Simulation summary

transition-state theory with Eckart tunneling on r²SCAN-D4//ωB97X-D3(BJ) run on gas-phase conversion of SiH(CH3)3 to SiHI(CH3)2 via protonolysis by HI with release of CH4 (remark: the same calculation in ωB97M-V missed its lab check on rates) finished: log10 k at 100 °C (high-pressure limit, k in cm³ molecule⁻¹ s⁻¹) = -30.6, log10 k at 200 °C (high-pressure limit, k in cm³ molecule⁻¹ s⁻¹) = -26.9, log10 k at 300 °C (high-pressure limit, k in cm³ molecule⁻¹ s⁻¹) = -24.4, log10 k at 400 °C (high-pressure limit, k in cm³ molecule⁻¹ s⁻¹) = -22.7
r2SCAN run on orthorhombic nickel monosilicide (Pnma), MnP-type structure, axes b < a < c, in shear on (010) along [100], other stresses relaxed finished: shortest interatomic distance d(Ni–Si) at the highest stress for pairs that were neighbours before straining = 2.25 angstrom, max. Ni-Si interatomic distance at max. stress (zero-strain neighbor list) = 2.72 angstrom, shortest Si–Si bond length at peak stress among bonds present in the unstrained crystal = 2.53 angstrom, longest Si–Si bond length at peak stress (bonds as defined in the unstrained crystal) = 2.79 angstrom, shortest Ni–Ni bond length at peak stress among bonds present in the unstrained crystal = 2.62 angstrom, longest Ni–Ni bond length at peak stress (bonds as defined in the unstrained crystal) = 2.73 angstrom
HSE06-D3//r²SCAN+rVV10 run on ZrCl4 adsorbed on hydroxylated β-Ga2O3(010), with 5.8 terminal OH and 5.8 bridging OH per nm², coverage 0.73 per nm², reacted: split into ZrCl3 (on Ga and O) and Cl (on Ga), 1 Zr-Cl bond opened (remark: not checked against measurements; other products may be lower) finished: adsorption energy with surface reaction, referenced to the gas-phase molecule (exothermic negative) = -2.62 eV
ωB97M-V//PBE0-D3(BJ) run on gas-phase reaction ZrMe(NMe2)3 → ZrMe(NMe2)2 + NMe2 (remark: not checked against measurements) finished: bond strength as the dissociation enthalpy at T = 298 K = 380.0 kJ/mol, Gibbs energy change on reaction at 298 K and 1 bar = 320 kJ/mol, Gibbs energy change on reaction at 500 K and 1 bar = 279 kJ/mol, Gibbs energy change on reaction at 700 K and 1 bar = 238 kJ/mol
r²SCAN+rVV10//rev-vdW-DF2 run on CH3CH(CH3)O overlayer on C54 TiSi2(131) (mixed Si/Ti termination, a < b < c), 1.11 nm² cell (remark: not checked against measurements; the surface itself rearranges; at best metastable in rev-vdW-DF2; a forced packing, past saturation; may be far too high, as forms that rebuild the surface were set aside) finished: adlayer energy of formation normalized per adsorbate, 7.2 adsorbates per nm², reference gases CH4, H2O and H2 = 2.26 eV
r²SCAN-D4//ωB97X-D3(BJ) run on the gas-phase oxidative addition Pt(CH3)2 + CH4 → PtH(CH3)3 (remark: the same calculation in ωB97M-V missed its lab check on transition metals' reaction enthalpies; a species has a lower, rearranged form) finished: heat of reaction ΔH at 298 K = 77.8 kJ/mol
r2SCAN run on Pca2_1 ZrO2:La with 6.25% La on the cation sublattice and 1.56% compensating plus 1.56% uncompensated V_O on the O sublattice, stress-free, one quasi-random Zr30La2O62 cell (remark: not checked against measurements; the gap is narrow, which makes responses unsure) finished: Hill bulk modulus, B_H = 187 GPa, shear modulus (Voigt–Reuss–Hill average) = 94 GPa
PBEsol run on β-Si3N4(0001) with 6.0 NH2/nm² and 6.0 NH/nm², band of the twist of CH2 bonded to C and Si (mixed with the rock of CH3 bonded to C; the higher in wavenumber of 2 such; one mode per cell) at the reacting site after the step N-H* + Si(nPr)Cl3 → N-Si(nPr)Cl2* + HCl, 1.5 nm² cell (remark: such values missed their lab check in r2SCAN+rVV10; the product may have lower forms) finished: harm. freq. = 1178 cm-1